First-principles data

Calculations on BaCo2Ge (space group P63/mmc, no. 194) with PBEsol+DMFT yield a largest lasting magnetic moment of any d shell in the paramagnetic regime of 0.543 μ_B, a highest instantaneous on-site magnetic moment of the d electrons of 1.446 μ_B and a mass enhancement m*/m of 1.903.
With PBEsol+DMFT, we obtain for PdNi2In (space group I-4m2) a largest lasting magnetic moment of any d shell in the paramagnetic regime of 0.367 μ_B, a highest instantaneous on-site magnetic moment of the d electrons of 1.019 μ_B and a mass enhancement m*/m of 2.137.
Calculations on Co2NiCu4 (space group P1, no. 1) with PBEsol+DMFT yield a largest lasting magnetic moment of any d shell in the paramagnetic regime of 1.138 μ_B, a highest instantaneous on-site magnetic moment of the d electrons of 1.672 μ_B and a mass enhancement m*/m of 2.958.
With PBEsol+DMFT, we obtain for Sr2Co3Ag4 (space group Fmmm, no. 69) (remark: not the ground state) a largest lasting magnetic moment of any d shell in the paramagnetic regime of 1.289 μ_B, a highest instantaneous on-site magnetic moment of the d electrons of 1.698 μ_B and a mass enhancement m*/m of 4.286.
Calculations on Mg3HfTi2Ag6 (space group Cmmm, no. 65) with PBEsol+DMFT yield a largest lasting magnetic moment of any d shell in the paramagnetic regime of 0.755 μ_B, a highest instantaneous on-site magnetic moment of the d electrons of 1.808 μ_B and a mass enhancement m*/m of 1.513.
With PBEsol+DMFT, we obtain for FeCu3 (space group Cmcm, no. 63) a largest lasting magnetic moment of any d shell in the paramagnetic regime of 2.454 μ_B and a highest instantaneous on-site magnetic moment of the d electrons of 2.640 μ_B.
Calculations on FeGe4O4 (space group Ibam, no. 72) with PBEsol+DMFT yield a largest lasting magnetic moment of any d shell in the paramagnetic regime of 0.168 μ_B and a highest instantaneous on-site magnetic moment of the d electrons of 1.578 μ_B.
With PBEsol+DMFT, we obtain for AuVO2 (space group R-3m, no. 166) (external pressure of 15 GPa) a largest lasting magnetic moment of any d shell in the paramagnetic regime of 0.620 μ_B, a highest instantaneous on-site magnetic moment of the d electrons of 1.744 μ_B and a mass enhancement m*/m of 1.696.
Calculations on Co5Si (space group Cmmm) (on the lattice of Co5Ge) with PBEsol+DMFT yield a largest lasting magnetic moment of any d shell in the paramagnetic regime of 0.561 μ_B, a highest instantaneous on-site magnetic moment of the d electrons of 1.540 μ_B and a mass enhancement m*/m of 1.891.
Calculations on CaCrF6 (space group R-3m, no. 166) (at the lattice parameters of SrCrF6) with PBEsol+DMFT yield a largest lasting magnetic moment of any d shell in the paramagnetic regime of 1.961 μ_B and a highest instantaneous on-site magnetic moment of the d electrons of 2.204 μ_B.
Calculations on GdMnRuGe2 (space group I-4m2, no. 119) (under biaxial strain of +2% in the (001) plane) with PBEsol+DMFT yield a largest lasting magnetic moment of any d shell in the paramagnetic regime of 2.726 μ_B and a highest instantaneous on-site magnetic moment of the d electrons of 3.084 μ_B.
Calculations on Fe2Si (space group P-62m, no. 189) with PBEsol+DMFT yield a largest lasting magnetic moment of any d shell in the paramagnetic regime of 1.451 μ_B, a highest instantaneous on-site magnetic moment of the d electrons of 2.119 μ_B and a mass enhancement m*/m of 2.899.
Calculations on Ti5Pb (space group Cmmm) (+1% biaxial strain in the (001) plane) with PBEsol+DMFT yield a largest lasting magnetic moment of any d shell in the paramagnetic regime of 0.650 μ_B, a highest instantaneous on-site magnetic moment of the d electrons of 1.755 μ_B and a mass enhancement m*/m of 1.393.
Calculations on HfZrVN2 (space group Cm, no. 8) (at the lattice parameters of HfZrTiN2) with PBEsol+DMFT yield a largest lasting magnetic moment of any d shell in the paramagnetic regime of 0.296 μ_B, a highest instantaneous on-site magnetic moment of the d electrons of 1.836 μ_B and a mass enhancement m*/m of 1.248.
Calculations on Cu3Nb2S8 (space group P-3m1, no. 164) (at the lattice parameters of Pd3Nb2S8) with PBEsol+DMFT yield a largest lasting magnetic moment of any d shell in the paramagnetic regime of 0.072 μ_B, a highest instantaneous on-site magnetic moment of the d electrons of 0.473 μ_B and a mass enhancement m*/m of 1.034.
With PBEsol+DMFT, we obtain for Ba2LuRuO6 (space group Fm-3m) a largest lasting magnetic moment of any d shell in the paramagnetic regime of 2.348 μ_B and a highest instantaneous on-site magnetic moment of the d electrons of 2.664 μ_B.
With PBEsol+DMFT, we obtain for Hf4Fe2IrRh (space group P4/mmm) a largest lasting magnetic moment of any d shell in the paramagnetic regime of 0.865 μ_B, a highest instantaneous on-site magnetic moment of the d electrons of 1.844 μ_B and a mass enhancement m*/m of 1.873.
Calculations on cubic SrFeO3 with PBEsol+DMFT yield a largest lasting magnetic moment of any d shell in the paramagnetic regime of 3.712 μ_B and a highest instantaneous on-site magnetic moment of the d electrons of 3.878 μ_B.
With PBEsol+DMFT, we obtain for MnFe3Pd3Ni (space group Pmm2, no. 25) (under biaxial strain of +2.4% in the (001) plane) a largest lasting magnetic moment of any d shell in the paramagnetic regime of 3.843 μ_B and a highest instantaneous on-site magnetic moment of the d electrons of 3.948 μ_B.
With PBEsol+DMFT, we obtain for Nb8Re (space group I4/mmm, no. 139) a largest lasting magnetic moment of any d shell in the paramagnetic regime of 0.109 μ_B, a highest instantaneous on-site magnetic moment of the d electrons of 1.736 μ_B and a mass enhancement m*/m of 1.105.
Calculations on Cu3Ni3Sn2 (space group Pm) (-2.4% biaxial strain in the (010) plane) with PBEsol+DMFT yield a largest lasting magnetic moment of any d shell in the paramagnetic regime of 0.065 μ_B, a highest instantaneous on-site magnetic moment of the d electrons of 0.947 μ_B and a mass enhancement m*/m of 1.238.
With PBEsol+DMFT, we obtain for CrO2 (space group R3m, no. 160) a largest lasting magnetic moment of any d shell in the paramagnetic regime of 0.043 μ_B and a highest instantaneous on-site magnetic moment of the d electrons of 1.757 μ_B.
Calculations on HfTiZr2O2 (space group Pm, no. 6) (ordering with Pm symmetry, 46% of pairs unlike) with PBEsol+DMFT yield a largest lasting magnetic moment of any d shell in the paramagnetic regime of 0.093 μ_B, a highest instantaneous on-site magnetic moment of the d electrons of 1.502 μ_B and a mass enhancement m*/m of 1.080.
With PBEsol+DMFT, we obtain for Y5NiSe4 (space group I4/m, no. 87) (+2.4% biaxial strain in (001), no Poisson relaxation) a largest lasting magnetic moment of any d shell in the paramagnetic regime of 0.039 μ_B, a highest instantaneous on-site magnetic moment of the d electrons of 1.037 μ_B and a mass enhancement m*/m of 1.021.
Calculations on Co6Sn5Al (space group Cmmm, no. 65) (under biaxial strain of +2.4% in the (010) plane) with PBEsol+DMFT yield a largest lasting magnetic moment of any d shell in the paramagnetic regime of 0.398 μ_B, a highest instantaneous on-site magnetic moment of the d electrons of 1.375 μ_B and a mass enhancement m*/m of 1.739.
With PBEsol+DMFT, we obtain for Ti5TaSiC3 (space group P3m1) a largest lasting magnetic moment of any d shell in the paramagnetic regime of 0.415 μ_B, a highest instantaneous on-site magnetic moment of the d electrons of 1.689 μ_B and a mass enhancement m*/m of 1.212.
Calculations on Ag3VSe4 (space group Imm2, no. 44) with PBEsol+DMFT yield a largest lasting magnetic moment of any d shell in the paramagnetic regime of 0.567 μ_B, a highest instantaneous on-site magnetic moment of the d electrons of 1.878 μ_B and a mass enhancement m*/m of 1.802.
With PBEsol+DMFT, we obtain for Co4Pd3Ni3 (space group P3m1, no. 156) (uniaxial strain ε = +1% along [11-20]) a largest lasting magnetic moment of any d shell in the paramagnetic regime of 1.480 μ_B, a highest instantaneous on-site magnetic moment of the d electrons of 1.843 μ_B and a mass enhancement m*/m of 3.072.
Calculations on Mn2CoPb (space group F-43m, no. 216) with PBEsol+DMFT yield a largest lasting magnetic moment of any d shell in the paramagnetic regime of 3.670 μ_B and a highest instantaneous on-site magnetic moment of the d electrons of 3.795 μ_B.
Calculations on VAu2 (space group Cmcm) (-1.5% biaxial strain in the (001) plane, other dimensions held) with PBEsol+DMFT yield a largest lasting magnetic moment of any d shell in the paramagnetic regime of 2.132 μ_B and a highest instantaneous on-site magnetic moment of the d electrons of 2.680 μ_B.
Calculations on HfZrMoSe6 (space group R3, no. 146) with PBEsol+DMFT yield a largest lasting magnetic moment of any d shell in the paramagnetic regime of 1.519 μ_B and a highest instantaneous on-site magnetic moment of the d electrons of 2.257 μ_B.
With PBEsol+DMFT, we obtain for CuCo5 (space group Cmmm, no. 65) (under biaxial strain of +0.75% in the (100) plane) a largest lasting magnetic moment of any d shell in the paramagnetic regime of 1.267 μ_B, a highest instantaneous on-site magnetic moment of the d electrons of 1.739 μ_B and a mass enhancement m*/m of 3.052.